Computed values

formula, functional, remark, Q (formation + migration) [eV]
Cl diffusion in bulk fcc Ir, RPBE, the same calculation in r2SCAN missed its lab check, 2.98